DFT results

Compound & Symmetry & Case & Method & Remark & Result \\
\hline
amorphous Ga-Zn oxide (Ga:Zn = 1:1) & - & O atom (neighbours Ga at 1.87 Å (which has 4 O), Ga at 1.90 Å (5 O), Zn at 1.96 Å (4 O)), defect-free, quenched sample 2 & HSE06 ΔSCF on r²SCAN geometries & not checked against measurements; a learned potential made the glass & core-level O 1s binding-energy shift (relative to its element's mean in the defect-free film) -0.47 eV \\
homogeneous gas-phase protolytic reaction between PtCl₂(CO)₂ and HCOOH producing Pt(HCOO)Cl(CO)₂ and HCl & - & - & ωB97M-V//ωB97X-D3(BJ) & this method missed its lab check on activation energies & activation enthalpy at 298 K (from separated reactants, singlet path) 35.0 kJ/mol \\
AlCl₃I adspecies on the Al termination of Al₃Ta(110) & - & - & RPBE//rev-vdW-DF2 & the same calculation in rev-vdW-DF2 missed its lab check; some starts fell apart, so it may be short-lived & formation energy (against Al(s), HCl(g), HI(g) and H2(g)) -4.98 eV \\
Hf in place of one Cu atom 1.0 Å below the Al-terminated θ-CuAl2(001) surface & - & - & rev-vdW-DF2 & a whole plane shifted sideways, so it may depend on the slab's size & height of Hf above the clean surface's top atoms -0.56 Å; displacement of Hf from the lattice site 0.79 Å; distance from Hf to the nearest Al 2.79 Å; distance from Hf to the nearest Cu 2.90 Å; Bader charge of Hf 0.75 e; largest displacement of a host atom 1.35 Å \\
diamond-cubic Ge & Fd-3m & interstitial P, charge +1 & r²SCAN & - & distance from P to Ge (the nearest Ge) 2.21 Å; stretching force constant between P and Ge (the nearest Ge) 13.6 eV/Å²; distance from P to Ge (the 2nd to 3rd nearest Ge) 2.34 Å; stretching force constant between P and Ge (the 2nd to 3rd nearest Ge) 7.0 eV/Å²; distance from P to Ge (the 4th to 5th nearest Ge) 2.99 Å; stretching force constant between P and Ge (the 4th to 5th nearest Ge) 1.2 eV/Å² \\
gaseous InCl(NSi2H6) & - & name: chloro(disilylamido)indium & ωB97M-V//ωB97X-D3(BJ) & not checked against measurements & adiabatic electron affinity 3.27 eV \\
gaseous SnCl(OEt) & - & name: chloro(ethoxo)tin & binary-encounter-Bethe (BEB) theory on Hartree-Fock orbitals with an ωB97M-V threshold & not checked against measurements & electron-impact ionization rate coefficient (Maxwellian electrons, kT = 2 eV) 3.1e-16 m³/s; electron-impact ionization rate coefficient (Maxwellian electrons, kT = 3 eV) 2.7e-15 m³/s; electron-impact ionization rate coefficient (Maxwellian electrons, kT = 5 eV) 1.8e-14 m³/s; electron-impact ionization rate coefficient (Maxwellian electrons, kT = 10 eV) 9.5e-14 m³/s \\
iridium (Ir) & Fm-3m, cubic & (111) coherent twin boundary, ε$_{xx}$ = ε$_{yy}$ = −2%, with x and y in the plane & LDA on r²SCAN geometries & not checked against measurements & fault energy 195 mJ/m² \\
the reaction SiH2* → SiH* + H* on Co(0001) & - & - & harmonic transition-state theory on rev-vdW-DF2 & this method missed its lab check on barriers; no saddle was found on the path & log10 of the forward rate constant in s⁻¹ (200 °C) 8.5; log10 of the forward rate constant in s⁻¹ (300 °C) 9.5; log10 of the forward rate constant in s⁻¹ (400 °C) 10.2; log10 of the backward rate constant in s⁻¹ (300 °C, per site at unit coverages) 7.8 \\
densified amorphous SiO2 & - & one NO molecule, at one cell's bottleneck, in a ring of 9 Si and 9 O atoms, centred 2.04 Å from the nearest atom of the undisturbed glass, closest contact N to O 2.23 Å & r²SCAN on r²SCAN+rVV10 geometries & not checked against measurements; the glass is a bond-switching model; the search can miss sites where the gas takes an electron or reacts & barrier to permeation (highest point of the easiest path through the glass, relative to the free gas) 1.79 eV; barrier to diffusion (highest point of the easiest path through the glass, relative to the lowest site) 1.70 eV \\
Si-site As at the (110) twin boundary in NiSi (MnP structure type) & - & solute coverage of one atom per 0.68 nm² & r²SCAN & not checked against measurements & segregation energy from a substitutional site in bulk NiSi (negative if bound) (most stable site) -0.16 eV \\
trisilicon tetranitride (Si$_{3}$N$_{4}$) & P6$_{3}$/m, hexagonal & structure type: β-Si$_{3}$N$_{4}$, uniaxial loading ⊥ (11-20), zero lateral strain & r²SCAN & - & distance between the Si-N neighbours that the load stretches most (at 0% tensile strain) 1.734 Å; distance between the Si-N neighbours that the load stretches most (at 1.2% tensile strain) 1.744 Å; distance between the Si-N neighbours that the load stretches most (at 3% tensile strain) 1.759 Å; distance between the Si-N neighbours that the load stretches most (at 6% tensile strain) 1.788 Å; distance between the Si-N neighbours that the load stretches most (at 9% tensile strain) 1.822 Å; distance between the Si-N neighbours that the load stretches most (at 12% tensile strain) 1.862 Å \\